DFT results

C12H12BrIO2 (P-1) | r2SCAN+rVV10 | volume 11.4 Å3/atom